Simulation summary

1. Cd<sub>3</sub>Mg<sub>4</sub>S<sub>4</sub>Se<sub>3</sub> in R3m, +2.4% biaxial strain parallel to (11-20), zero out-of-plane strain: PET-OMat-S (machine-learned potential) total energy per atom referenced to zero strain 10.12 meV atom⁻¹, mean in-plane stress (negative in compression) 2.475 GPa
2. akimotoite (MgSiO3) in R-3, +3% biaxial strain in the (0001) plane, other dimensions held: PET-OMat-S (machine-learned potential) total energy per atom referenced to zero strain 26.59 meV atom⁻¹, mean in-plane stress (negative in compression) 14.69 GPa
3. C, two-dimensional (2D) nanosheet, strained +1.5% along both in-plane axes: GFN1-xTB (tight binding) total energy per atom referenced to zero strain 16.93 meV atom⁻¹, mean in-plane 2D stress (positive = tensile) 6.673 N/m
4. TiO2 in P3221, +2.4% biaxial strain in the (11-20) plane: PET-OMAD-S (machine-learned potential) total energy per atom referenced to zero strain 6.090 meV atom⁻¹, mean in-plane stress (negative in compression) 2.153 GPa
5. wurtzite SiGe in P6<sub>3</sub>mc, -1% uniaxial deformation along [1-100]: PET-MAD-S 1.6 (machine-learned potential) total energy per atom referenced to zero strain 0.947 meV atom⁻¹, uniaxial stress (tension positive) -1.370 GPa
6. Hf<sub>2</sub>TiMoSi<sub>4</sub> in Pm, ε<sub>biax</sub> = +2% in the (001) plane: r2SCAN (remark: doubtful) total energy per atom referenced to zero strain 10.78 meV atom⁻¹
7. PTaO<sub>4</sub> in Cmmm, +1% uniaxial deformation along [010]: PBEsol total energy per atom referenced to zero strain 2.068 meV atom⁻¹, uniaxial stress (tension positive) 6.959 GPa
8. Si2GeO6 in C222, -2% uniaxial strain along [100]: PBEsol total energy per atom referenced to zero strain 2.215 meV atom⁻¹, uniaxial stress (tension positive) -2.294 GPa
9. RuCo3Si4 in R3, -4.5% uniaxial strain along [1-100], other dimensions held: SevenNet-0 (machine-learned potential) total energy per atom referenced to zero strain 23.82 meV atom⁻¹, uniaxial stress (tension positive) -16.07 GPa
10. Sr<sub>2</sub>CuO<sub>2</sub>I<sub>2</sub>, two-dimensional (2D) nanosheet, strained -1% along both in-plane axes: PBE total energy per atom referenced to zero strain 2.120 meV atom⁻¹
11. WS<sub>2</sub>, two-dimensional (2D) nanosheet, strained -2% along both in-plane axes: PBE total energy per atom referenced to zero strain 12.69 meV atom⁻¹, mean in-plane 2D stress (positive = tensile) -3.326 N/m
12. Ge<sub>2</sub>Y<sub>2</sub>Te<sub>5</sub> in P-3m1, ε<sub>biax</sub> = +1.5% in the (0001) plane: rev-vdW-DF2 total energy per atom referenced to zero strain 2.984 meV atom⁻¹, mean in-plane stress (negative in compression) 1.076 GPa
13. Co<sub>3</sub>NiSi<sub>8</sub> in Cmmm, ε<sub>biax</sub> = -1% in the (010) plane: PET-OMAD-S (machine-learned potential) total energy per atom referenced to zero strain 2.160 meV atom⁻¹, mean in-plane stress (negative in compression) -2.662 GPa
14. monoclinic Cd₄SSeTe₂ in Pm, -1.5% biaxial strain parallel to (001): Stillinger-Weber (force field) total energy per atom referenced to zero strain 3.854 meV atom⁻¹, mean in-plane stress (negative in compression) -1.397 GPa
15. Fe<sub>2</sub>PtPdNi<sub>8</sub> in Pm, -4.5% uniaxial deformation along [001], cell otherwise fixed: SevenNet-l3i5 (machine-learned potential) total energy per atom referenced to zero strain 24.70 meV atom⁻¹, uniaxial stress (tension positive) -16.32 GPa
16. PtPdS<sub>4</sub>, two-dimensional (2D) nanosheet, strained -1.5% along both in-plane axes: PET-MAD-S 1.6 (machine-learned potential) total energy per atom referenced to zero strain 4.203 meV atom⁻¹, mean in-plane 2D stress (positive = tensile) -1.296 N/m
17. ZnTe, +1.6% uniaxial deformation along [001]: bond-order (force field) total energy per atom referenced to zero strain 0.911 meV atom⁻¹, uniaxial stress (tension positive) 0.676 GPa
18. TaNb<sub>3</sub>C<sub>2</sub>N<sub>2</sub> in Pmm2, -2.25% biaxial strain parallel to (100), zero out-of-plane strain: PBE total energy per atom referenced to zero strain 27.99 meV atom⁻¹, mean in-plane stress (negative in compression) -18.91 GPa
19. cubic BaTiO<sub>3</sub>, +1.6% biaxial strain parallel to (001), zero out-of-plane strain: PBE total energy per atom referenced to zero strain 6.716 meV atom⁻¹, mean in-plane stress (negative in compression) 5.604 GPa
20. Na3NbO8 in I-42m, -1% biaxial strain in the (001) plane: PET-OMAD-S (machine-learned potential) total energy per atom referenced to zero strain 1.053 meV atom⁻¹, mean in-plane stress (negative in compression) -1.407 GPa
21. CuI, two-dimensional (2D) nanosheet, uniaxial ΔL/L<sub>0</sub> = +3% along the in-plane direction orthogonal to a shortest lattice vector: PBEsol+D3(BJ) total energy per atom referenced to zero strain 3.701 meV atom⁻¹, uniaxial stress (tension positive) 1.093 N/m
22. SnSi<sub>6</sub>C<sub>7</sub> in I-4m2, ε<sub>biax</sub> = -1% in the (001) plane: PBE total energy per atom referenced to zero strain 2.826 meV atom⁻¹, mean in-plane stress (negative in compression) -4.015 GPa
23. SnSiO<sub>4</sub> in Pc, ε<sub>biax</sub> = -1% in the (001) plane: PBEsol total energy per atom referenced to zero strain 0.599 meV atom⁻¹, mean in-plane stress (negative in compression) -0.676 GPa
24. SnSSe in P-3m1, ε<sub>biax</sub> = +1.5% in the (0001) plane: PBE+D3(BJ) total energy per atom referenced to zero strain 4.146 meV atom⁻¹, mean in-plane stress (negative in compression) 1.800 GPa